ordered W₀.₅Mo₀.₅Se₂ in Pmmn / PBEsol (remark: doubtful: it includes the strain energy of another functional's geometry) / formation energy: -0.62 eV atom⁻¹